- bare TiN(100) vs. a-SiO2, σ(OH) = 4.1 nm⁻², initial uptake of tricarbonyl(cycloheptatriene)molybdenum after the inhibitor (dimethylamino)trimethylsilane (100 Pa; a full layer wherever it stays), p_precursor = 10 Pa: transition-state theory on rev-vdW-DF2//r2SCAN+rVV10 (no better than guessing on published processes) (remark: this method missed its lab check on sticking probabilities; first steps on ideal surfaces, not a film's selectivity; one patch of a glass that a learned potential made; the limits are for a further step that takes 1 s or no time; the slab has a lower form; this approach missed its lab check on selectivity; uptake on SiO2 is rough; uptake on TiN(100) may be too high) lower bound on log₁₀(r_TiN(100)/r_SiO2) at 250 °C 21.0, upper estimate of the log10 relative uptake rate, TiN (100) versus SiO2, at 250 °C 22.7